DFT results

crystal, symmetry, case, method, remark, result
In3GaP3Sb, Amm2, -, DFT-r2SCAN, -, formation energy per atom -0.33 eV per atom
HfTaNi6, P-6m2, -, optB86b-vdW, -, density of states N(E) averaged over approximately EF ± 0.4 eV 0.467 states/eV per atom
Nb4Pt, Fmmm, "(100) surface, 5.2 Å film", WC, -, E_vac − EF 3.53 eV
MgTiNi4, F-43m, "point defect Co_Ni, 1 in 16", DFT-PBEsol, -, density of states N(E) averaged over approximately EF ± 0.4 eV 0.861 states/eV per atom
Ge3SSeTe, Cm, "(010) surface, 5.9 Å film", DFT-PBEsol, -, VBM depth below vacuum 4.78 eV
Co2CuSn4, C2/m, -, DFT-PBEsol, -, density of states N(E) averaged over approximately EF ± 0.4 eV 0.607 states/eV per atom
Co2PtNi8, C2/m, "(100) surface, 12.3 Å film", MACE-MPA-0 (machine-learned potential), -, E_surf 2.88 J m-2
Ag2HfCl6, -, "Pb substituting for Ag in a sheet, 1 in 8", DFT-PBEsol, doubtful, calculated width of the largest electronic gap close to EF 2.490 eV
BaNi3Zn2, P6/mmm, "Ga substituting for Zn, 16.7% Ga", DFT-HSE06, -, density of states N(E) averaged over approximately EF ± 0.4 eV 0.321 states/eV per atom
La3RuIn, P6_3/mmc, "(10-10) surface, 6.5 Å film", DFT-HSE06, doubtful: it includes the strain energy of another functional's geometry, E_surf 0.64 J m-2
Ca2Au3Zn6, P31m, "point defect v_Zn⁰ (7-fold site), 33-atom cell, from the pure elements", DFT-HSE06, doubtful: it includes the strain energy of another functional's geometry, defect formation energy 1.12 eV
CaCoB, P4/nmm, -, DFT-r2SCAN, -, lattice parameter a 3.568 Å; c lattice constant 8.082 Å; density 3.544 g/cm3; mean distance to the closest neighbouring atom 2.293 Å; average bond length from B to its 4 closest atoms 1.969 Å
Co2Ag2Cu, C2/m, -, DFT-r2SCAN, -, V/N 13.8 A^3/atom
inverse perovskite Ca3TlN, -, "point defect Cd_Ca, 1 in 24", r2SCAN+SOC, doubtful, density of states N(E) averaged over approximately EF ± 0.4 eV 0.571 states/eV per atom
MgZrNi2, Amm2, "(010) surface, 6.7 Å film", DFT-HSE06, -, calculated band gap 0.00 eV
orthorhombic perovskite YGaO3, -, "(001) surface, 10.5 Å film", DFT-r2SCAN, -, EA 3.01 eV